| Compound | Case | Theory | Remark | Result |
|---|---|---|---|---|
| CH3C(C)CH* → CH3CC* + CH* on Si-terminated Mo3Si(110) | - | harmonic transition-state theory on rev-vdW-DF2 | this method missed its lab check on barriers | log10 of the forward rate constant in s⁻¹ (200 °C) -2.4; log10 of the forward rate constant in s⁻¹ (300 °C) 0.4; log10 of the forward rate constant in s⁻¹ (400 °C) 2.4; log10 of the backward rate constant in s⁻¹ (300 °C, per site at unit coverages) 8.0 |
| the reaction Ir(Me-amd)(CO)2* → Ir(CO)2* + Me-amd* on Ir(111) | Me-amd: N,N'-dimethylacetamidinate | harmonic transition-state theory on r2SCAN+rVV10//rev-vdW-DF2 | the same calculation in rev-vdW-DF2 missed its lab check on barriers; DFT didn't follow the whole path | log10 of the forward rate constant in s⁻¹ (200 °C) 7.7; log10 of the forward rate constant in s⁻¹ (300 °C) 8.2; log10 of the forward rate constant in s⁻¹ (400 °C) 8.5; log10 of the backward rate constant in s⁻¹ (300 °C, per site at unit coverages) 7.6; log10 of the reaction probability per collision from the gas (300 °C) 0.0 |
| step in which adsorbed Ti(CH3)(NH2)Cl3 and adsorbed H react to give adsorbed Ti(NH2)Cl3 and adsorbed CH4 on N/Ti-terminated TiN(100) | - | harmonic transition-state theory on r2SCAN+rVV10//rev-vdW-DF2 | the same calculation in rev-vdW-DF2 missed its lab check on barriers | log10 of the forward rate constant in s⁻¹ (200 °C, per site at unit coverages) -2.8; log10 of the forward rate constant in s⁻¹ (300 °C, per site at unit coverages) -0.2; log10 of the forward rate constant in s⁻¹ (400 °C, per site at unit coverages) 1.7; log10 of the backward rate constant in s⁻¹ (300 °C, per site at unit coverages) -11.6 |
| the reaction cyclo[CH2CH2CHCHCH]* → CpH* + H* on Mo/N-terminated β-Mo2N(001) | - | harmonic transition-state theory on rev-vdW-DF2 | this method missed its lab check on barriers | log10 of the forward rate constant in s⁻¹ (200 °C) 10.3; log10 of the forward rate constant in s⁻¹ (300 °C) 10.8; log10 of the forward rate constant in s⁻¹ (400 °C) 11.2; log10 of the backward rate constant in s⁻¹ (300 °C, per site at unit coverages) 6.2 |
| elementary step AlH3F* + * → AlH3* + F* on Al3Ti(110) with Al termination | - | harmonic transition-state theory on r2SCAN+rVV10//rev-vdW-DF2 | the same calculation in rev-vdW-DF2 missed its lab check on barriers | log10 of the forward rate constant in s⁻¹ (200 °C) 7.7; log10 of the forward rate constant in s⁻¹ (300 °C) 8.6; log10 of the forward rate constant in s⁻¹ (400 °C) 9.2; log10 of the backward rate constant in s⁻¹ (300 °C, per site at unit coverages) 11.0 |
| the reaction SiCl* → Cl* + Si* on Mo(321) | - | harmonic transition-state theory on RPBE//rev-vdW-DF2 | the saddle is mainly another motion than the bond's breaking | log10 of the forward rate constant in s⁻¹ (200 °C) 11.8; log10 of the forward rate constant in s⁻¹ (300 °C) 11.8; log10 of the forward rate constant in s⁻¹ (400 °C) 11.9; log10 of the backward rate constant in s⁻¹ (300 °C, per site at unit coverages) 1.3 |
| Ru(acac)(CO)2* dissociation on Ru(10-15) (forming Ru(CO)2* + acac*) | acac: acetylacetonate | harmonic transition-state theory on optB88-vdW//rev-vdW-DF2 | the same calculation in rev-vdW-DF2 missed its lab check on barriers; the barrier may be far too high, as the path may not begin at the reactant's lowest pose; DFT didn't follow the whole path | log10 of the forward rate constant in s⁻¹ (200 °C) 4.4; log10 of the forward rate constant in s⁻¹ (300 °C) 5.9; log10 of the forward rate constant in s⁻¹ (400 °C) 7.0; log10 of the backward rate constant in s⁻¹ (300 °C, per site at unit coverages) 2.2 |
| the reaction CHNH2* → CNH2* + H* on Al/Ir-terminated IrAl(110) | - | harmonic transition-state theory on rev-vdW-DF2 | this method missed its lab check on barriers | log10 of the forward rate constant in s⁻¹ (200 °C) 4.3; log10 of the forward rate constant in s⁻¹ (300 °C) 5.8; log10 of the forward rate constant in s⁻¹ (400 °C) 6.9; log10 of the backward rate constant in s⁻¹ (300 °C, per site at unit coverages) 1.4 |
| SiCl2CH2CHCH2* fragmentation step giving CH2CHCH2* + SiCl2* on a CoSi(100) slab with an Co/Si mixed termination | - | harmonic transition-state theory on RPBE//rev-vdW-DF2 | - | log10 of the forward rate constant in s⁻¹ (200 °C) 3.1; log10 of the forward rate constant in s⁻¹ (300 °C) 4.8; log10 of the forward rate constant in s⁻¹ (400 °C) 5.9; log10 of the backward rate constant in s⁻¹ (300 °C, per site at unit coverages) 8.6 |
| reaction AlH3(N(CH3)3)* → AlH3* + N(CH3)3* on Al-terminated θ-CuAl2(001) precovered with 1.1 dmap per nm² | 1.83 nm² cell, dmap: 1-dimethylamino-2-propoxide | harmonic transition-state theory on RPBE//rev-vdW-DF2 | the surface itself rearranges; no saddle was found on the path; may be too fast, as any rise to the separated fragments isn't counted | log10 of the forward rate constant in s⁻¹ (200 °C) 8.6; log10 of the forward rate constant in s⁻¹ (300 °C) 9.8; log10 of the forward rate constant in s⁻¹ (400 °C) 10.6; log10 of the reaction probability per collision from the gas (300 °C, if the layer doesn't block it) -1.2 |
| the reaction CH3N(CH)CH3* → CH3N(CH)CH2* + H* on Ni-terminated δ-Ni2Si(100) (axes b < a < c) | - | harmonic transition-state theory on RPBE//rev-vdW-DF2 | - | log10 of the forward rate constant in s⁻¹ (200 °C) 3.6; log10 of the forward rate constant in s⁻¹ (300 °C) 5.0; log10 of the forward rate constant in s⁻¹ (400 °C) 6.1; log10 of the backward rate constant in s⁻¹ (300 °C, per site at unit coverages) 8.4 |
| cyclo[CH(SiCl2)CHCHCHCH]* -> cyclo[CH(SiCl)CHCHCHCH]* + Cl* on Si-terminated NiSi2(111) | - | harmonic transition-state theory on RPBE//rev-vdW-DF2 | - | log10 of the forward rate constant in s⁻¹ (200 °C) 2.5; log10 of the forward rate constant in s⁻¹ (300 °C) 4.3; log10 of the forward rate constant in s⁻¹ (400 °C) 5.6; log10 of the backward rate constant in s⁻¹ (300 °C, per site at unit coverages) 4.1 |
| SiCl4* → SiCl3* + Cl* on Co(0001) | - | harmonic transition-state theory on optB88-vdW//rev-vdW-DF2 | the same calculation in rev-vdW-DF2 missed its lab check on barriers; DFT didn't follow the whole path | log10 of the forward rate constant in s⁻¹ (200 °C) 7.0; log10 of the forward rate constant in s⁻¹ (300 °C) 8.0; log10 of the forward rate constant in s⁻¹ (400 °C) 8.7; log10 of the backward rate constant in s⁻¹ (300 °C, per site at unit coverages) -6.0; log10 of the reaction probability per collision from the gas (300 °C) -3.2 |
| CH2CH* → C2H2* + H* on Rh(211) | - | harmonic transition-state theory on optB88-vdW//rev-vdW-DF2 | the same calculation in rev-vdW-DF2 missed its lab check on barriers | log10 of the forward rate constant in s⁻¹ (200 °C) 8.6; log10 of the forward rate constant in s⁻¹ (300 °C) 9.3; log10 of the forward rate constant in s⁻¹ (400 °C) 9.8; log10 of the backward rate constant in s⁻¹ (300 °C, per site at unit coverages) 5.3 |
| the reaction CH3CH2CH2C* → CH3CH2CHC* + H* on Al/Sc-terminated Al3Sc(111) | - | harmonic transition-state theory on r2SCAN+rVV10//rev-vdW-DF2 | the same calculation in rev-vdW-DF2 missed its lab check on barriers | log10 of the forward rate constant in s⁻¹ (200 °C) 8.9; log10 of the forward rate constant in s⁻¹ (300 °C) 9.7; log10 of the forward rate constant in s⁻¹ (400 °C) 10.3; log10 of the backward rate constant in s⁻¹ (300 °C, per site at unit coverages) 5.5 |
| dissociation of SiCl3OC(CH3)(CHC(CH3)(O))* into SiCl2OC(CH3)(CHC(CH3)(O))* and Cl* on Si-terminated IrSi(011) (lattice parameters b < a < c) | - | harmonic transition-state theory on RPBE//rev-vdW-DF2 | a lower, chelated state may have been missed | log10 of the forward rate constant in s⁻¹ (200 °C) 2.1; log10 of the forward rate constant in s⁻¹ (300 °C) 3.9; log10 of the forward rate constant in s⁻¹ (400 °C) 5.1 |
| dissociation of adsorbed MoOBr3 into adsorbed MoOBr2 and Br on Mo/Si-terminated tetragonal MoSi2(110) | - | harmonic transition-state theory on optB88-vdW//rev-vdW-DF2 | the same calculation in rev-vdW-DF2 missed its lab check on barriers | log10 of the forward rate constant in s⁻¹ (200 °C) 10.3; log10 of the forward rate constant in s⁻¹ (300 °C) 10.7; log10 of the forward rate constant in s⁻¹ (400 °C) 11.0; log10 of the backward rate constant in s⁻¹ (300 °C, per site at unit coverages) 10.9 |
| loss of F from Al(N(CH3)2)F* to form Al(N(CH3)2)* and F* on the mixed Al/Ni termination of NiAl(110) | - | harmonic transition-state theory on r2SCAN+rVV10//rev-vdW-DF2 | the same calculation in rev-vdW-DF2 missed its lab check on barriers | log10 of the forward rate constant in s⁻¹ (200 °C) 1.3; log10 of the forward rate constant in s⁻¹ (300 °C) 3.5; log10 of the forward rate constant in s⁻¹ (400 °C) 5.0; log10 of the backward rate constant in s⁻¹ (300 °C, per site at unit coverages) 12.7 |
| splitting of the adsorbed acetylacetonate complex NiO(acac) into surface-bound Ni(acac) and O species on Ni(111) | acac: acetylacetonate | harmonic transition-state theory on RPBE//rev-vdW-DF2 | - | log10 of the forward rate constant in s⁻¹ (200 °C) 12.9; log10 of the forward rate constant in s⁻¹ (300 °C) 12.9; log10 of the forward rate constant in s⁻¹ (400 °C) 12.9; log10 of the backward rate constant in s⁻¹ (300 °C, per site at unit coverages) 5.6 |
| CH3N(CH2)CH3(ads) → CH3N(CH)CH3(ads) + H(ads) on RhAl(110) with mixed Al/Rh termination | - | harmonic transition-state theory on optB88-vdW//rev-vdW-DF2 | the same calculation in rev-vdW-DF2 missed its lab check on barriers | log10 of the forward rate constant in s⁻¹ (200 °C) 5.8; log10 of the forward rate constant in s⁻¹ (300 °C) 7.1; log10 of the forward rate constant in s⁻¹ (400 °C) 8.0; log10 of the backward rate constant in s⁻¹ (300 °C, per site at unit coverages) 6.5 |
| elementary step SiFI2* + * → SiFI* + I* on C54-TiSi2(111) with Si termination | - | harmonic transition-state theory on optB88-vdW//rev-vdW-DF2 | the same calculation in rev-vdW-DF2 missed its lab check on barriers | log10 of the forward rate constant in s⁻¹ (200 °C) 11.4; log10 of the forward rate constant in s⁻¹ (300 °C) 11.5; log10 of the forward rate constant in s⁻¹ (400 °C) 11.6; log10 of the backward rate constant in s⁻¹ (300 °C, per site at unit coverages) 10.4 |
| the reaction Al(CH3CH(CH3)O)(C2H5)2* → Al(C2H5)2* + CH3CH(CH3)O* on Al-terminated γ-TiAl(110) | - | harmonic transition-state theory on rev-vdW-DF2 | this method missed its lab check on barriers; a reactant or product has no intact minimum | log10 of the forward rate constant in s⁻¹ (200 °C) 4.8; log10 of the forward rate constant in s⁻¹ (300 °C) 6.2; log10 of the forward rate constant in s⁻¹ (400 °C) 7.3; log10 of the reaction probability per collision from the gas (300 °C) 0.0 |
| reaction Ru(acac)2(CO)2* + H* → Ru(acac)(CO)2* + Hacac* on Al-terminated RuAl(100) | Hacac: acetylacetone (enol), acac: acetylacetonate | harmonic transition-state theory on r2SCAN+rVV10//rev-vdW-DF2 | the same calculation in rev-vdW-DF2 missed its lab check on barriers; the barrier may be too low, as DFT didn't follow the whole path; the barrier may be far too high, as the path may not begin at the reactant's lowest pose; only an estimate, as no saddle converged | log10 of the forward rate constant in s⁻¹ (200 °C, per site at unit coverages) 4.1; log10 of the forward rate constant in s⁻¹ (300 °C, per site at unit coverages) 6.2; log10 of the forward rate constant in s⁻¹ (400 °C, per site at unit coverages) 7.7; log10 of the backward rate constant in s⁻¹ (300 °C, per site at unit coverages) -12.8 |
| reaction W(CH3NCH2)(N(CH3)2)* → W(N(CH3)2)* + CH3NCH2* on Si-terminated tetragonal WSi2(112) | - | harmonic transition-state theory on r2SCAN+rVV10//rev-vdW-DF2 | the same calculation in rev-vdW-DF2 missed its lab check on barriers; a much lower path may exist; an earlier saddle may be higher | log10 of the forward rate constant in s⁻¹ (200 °C) 0.0; log10 of the forward rate constant in s⁻¹ (300 °C) 2.5; log10 of the forward rate constant in s⁻¹ (400 °C) 4.3 |